Computed values

LDA gives Pt$_3$Co$_5$Fe$_2$ (P3m1) an average DOS within approximately ±0.2 eV of the Fermi level of 1.305 states/eV per atom, a spin polarization around the Fermi energy of -38.82 % and a highest spin magnetic moment among all atomic sites of 2.366 μB.
PBEsol gives CuLaS$_2$ (P2$_1$/c) (under uniaxial strain of -1% in the [010] direction) a conduction-band effective mass of 0.47 m_0.
LDA predicts that AgNiMn$_2$ (P4/mmm) has an E$_{form}$ of 0.42 eV atom⁻¹.
PBEsol predicts that Na2Sb2TeSe3 (Pm) (-3% biaxial strain in the (001) plane) has a theoretical band-gap energy of 0.74 eV.